Computed values

We ran PET-OMat-S (machine-learned potential) on the (100) surface plane of beta-NaFeO2-type InLiS2 (film 10.3 angstroms in thickness) and found that its surface energy per unit area is 0.47 J m-2. When the (100) surface plane of Mg5STe4 (I-4m2) (film 6.7 angstroms in thickness) is calculated with mBEEF (remark: doubtful: it includes the strain energy of another functional's geometry), the surface energy per unit area is 0.41 J m-2. We ran GGA-PBEsol on the (11-20) surface plane of Ca2LuO6Sb (R-3) (film 8.6 angstroms in thickness) and found that its surface energy per unit area is 1.26 J m-2. We ran GGA-PBEsol on the (11-20) surface plane of CHfNZr (P3m1) (film 6.4 angstroms in thickness) and found that its surface energy per unit area is 3.07 J m-2. When the (110) surface plane of MoO4Ta (I4_1md) (film 4.9 angstroms in thickness) is calculated with GGA-PBEsol, the surface energy per unit area is 1.50 J m-2. When the (101) surface plane of CuRh5 (P4/mmm) (film 10.4 angstroms in thickness) is calculated with PET-OMAD-S (machine-learned potential), the surface energy per unit area is 2.44 J m-2. We ran SevenNet-l3i5+D3(BJ) (machine-learned potential) on the (010) surface plane of Ge2NbO6Y (Amm2) (film 6.2 angstroms in thickness) and found that its surface energy per unit area is 0.74 J m-2. When the (11-20) surface plane of OSc3 (P6_322) (film 5.6 angstroms in thickness) is calculated with GGA-PBEsol, the surface energy per unit area is 1.60 J m-2. We ran SevenNet-l3i5 (machine-learned potential) on the (11-20) surface plane of AsAuN2Ti4 (P-6m2) (film 4.6 angstroms in thickness) and found that its surface energy per unit area is 1.49 J m-2. We ran MACE-MPA-0 (machine-learned potential) on the (110) surface plane of MnRhZr2 (P4/mmm) (film 11.3 angstroms in thickness) and found that its surface energy per unit area is 1.71 J m-2. When the (001) surface of K2Pd3Te4 (Fmmm) (13.5 Å film) is calculated with PET-MAD-S 1.6 (machine-learned potential), the surface energy per unit area is 0.07 J m-2. When the (101) surface of YGa6 (P4/nbm) (11.6 Å film) is calculated with HISS (remark: doubtful: it includes the strain energy of another functional's geometry), the surface energy per unit area is 1.00 J m-2. We ran r²SCAN on the (100) surface plane of As2InSr2 (Cmc2_1) (film 8.6 angstroms in thickness) (remark: doubtful: it includes the strain energy of another functional's geometry) and found that its surface energy per unit area is 0.55 J m-2. We ran GGA-PBEsol on the (100) surface plane of Si2U (I4_1/amd) (film 3.8 angstroms in thickness) and found that its surface energy per unit area is 2.00 J m-2. We ran HSE06 on the (110) surface of AgCu5Zn4 (P4/mmm) (8.3 Å film) (remark: doubtful: it includes the strain energy of another functional's geometry) and found that its surface energy per unit area is 1.11 J m-2. We ran r²SCAN+rVV10 on the (110) surface plane of CoIrScSn (F-43m) (film 6.7 angstroms in thickness) (remark: doubtful: it includes the strain energy of another functional's geometry) and found that its surface energy per unit area is 1.89 J m-2. When the (100) surface plane of CaGePRh2 (I4mm) (film 4.0 angstroms in thickness) is calculated with rVV10 (remark: doubtful: it includes the strain energy of another functional's geometry), the surface energy per unit area is 1.36 J m-2. We ran r²SCAN+D3(BJ)-ATM on the (100) surface plane of BaGeLi2O4 (I-42m) (film 8.1 angstroms in thickness) (remark: doubtful: it includes the strain energy of another functional's geometry) and found that its surface energy per unit area is 1.03 J m-2. When the (100) surface of Y2ScIn2 (P4/mbm) (11.7 Å film) is calculated with GGA-PBEsol, the surface energy per unit area is 1.42 J m-2. When the (11-20) surface plane of β-Po (film 11.9 angstroms in thickness) is calculated with HSE12 (remark: doubtful: it includes the strain energy of another functional's geometry), the surface energy per unit area is 0.40 J m-2. When the (110) surface plane of Mg2S2SeZn (Cmc2_1) (film 12.0 angstroms in thickness) is calculated with GGA-PBEsol, the surface energy per unit area is 0.47 J m-2. When the (100) surface plane of MgO2Zn (Pmma) (film 6.4 angstroms in thickness) is calculated with HSE12 (remark: doubtful: it includes the strain energy of another functional's geometry), the surface energy per unit area is 0.87 J m-2. We ran r²SCAN on the (11-20) surface of PtPdNi2 (R3m) (8.0 Å film) and found that its surface energy per unit area is 1.95 J m-2. We ran GGA-PBEsol on the (100) surface plane of Au9Sn (C2/m) (film 18.6 angstroms in thickness) and found that its surface energy per unit area is 1.11 J m-2. We ran MACE-MPA-0 (machine-learned potential) on the (110) surface plane of CsCl-type AgLa (Pm-3m) (film 10.6 angstroms in thickness) and found that its surface energy per unit area is 0.70 J m-2. We ran HSE06 on the (110) surface of Ca5Zn4Ga (P4/mmm) (10.2 Å film) (remark: doubtful: it includes the strain energy of another functional's geometry) and found that its surface energy per unit area is 0.67 J m-2. We ran HISS on the (110) surface plane of Au4RhY5 (P4/mmm) (film 5.0 angstroms in thickness) (remark: doubtful: it includes the strain energy of another functional's geometry) and found that its surface energy per unit area is 1.05 J m-2. When the (100) surface of YCoSb2 (P4/nmm) (8.5 Å film) is calculated with HSEsol (remark: doubtful: it includes the strain energy of another functional's geometry), the surface energy per unit area is 1.06 J m-2. We ran HSE06 on the (001) surface plane of Ba2SnTe3 (C2/c) (film 18.1 angstroms in thickness) and found that its surface energy per unit area is 0.27 J m-2. When the (010) surface of Sr2IrAuIn4 (Amm2) (11.2 Å film) is calculated with HISS (remark: doubtful: it includes the strain energy of another functional's geometry), the surface energy per unit area is 0.98 J m-2. When the (11-20) surface plane of Co2CuNi (R3m) (film 7.4 angstroms in thickness) is calculated with SevenNet-0 (machine-learned potential), the surface energy per unit area is 2.03 J m-2. When the (100) surface plane of CaCr2O8Sr (I-4m2) (film 11.1 angstroms in thickness) is calculated with PBEsol+U (remark: doubtful: it includes the strain energy of another functional's geometry), the surface energy per unit area is 0.32 J m-2.